crystal; symmetry; case; functional; result
WSnS₂Te₂; Cm; Sb substitutional on Te (Sb_{Te}) (9-fold site), 1 in 12; HSE06; density of states within about 0.4 eV of the Fermi level 0.238 states/eV per atom
Ba2ZnSn; P21/m; (010) surface, 7.2 Å film; r2SCAN; work function 2.73 eV
TiPt₇; I4/mmm; (100) surface plane, 7.8 Å film; r2SCAN; surface energy 2.21 J/m²
CrCo₂Zn₂; I4/mmm; neutral Cr vacancy (V_{Cr}), 25-atom cell; HSE06; density of states within about 0.4 eV of the Fermi level 0.484 states/eV per atom